Computed values

[HSE06] Cs2NH5(010) surface in Cm, No. 8, 8.8 Å thick film: surface energy = 0.11 J m-2
[PBEsol] IrPt3(100) surface in P4/nmm, No. 129, 6.9 Å thick film: surface energy = 2.51 J m-2
[PBEsol] Ca2PdAu(110) surface in Fm-3m, No. 225, 10.0 Å thick film: surface energy = 0.72 J m-2
[vdW-DF3-opt2] ordered Cd0.5Hg0.5S(010) surface in Pmc21, No. 26, 7.2 Å thick film (remark: doubtful: it includes the strain energy of another functional's geometry): surface energy = 0.30 J m-2
[PBEsol] FePd5Cu6(001) surface in Immm, No. 71, 11.5 Å thick film: surface energy = 1.74 J m-2
[r2SCAN] WIrRh in P21/m, (010) surface, 4.3 Å film: surface energy = 2.56 J m-2
[PBEsol] AlSb in P42/mnm, (001) surface, 10.9 Å film: surface energy = 0.53 J m-2
[r2SCAN] Pt5NiGeSi2(100) surface in I-4m2, No. 119, 7.8 Å thick film: surface energy = 1.49 J m-2